Calculated properties

formula	space group	theory	remark	energy relative to the composition-weighted average of BePbAs2 and BePbP2 in their R3m forms [meV per atom]
Be2Pb2As3P	R3m	r2SCAN	doubtful: the cell and its end members may not have kept one structure	14.05
BePbAsP	R3m	r2SCAN	doubtful: the cell and its end members may not have kept one structure	23.82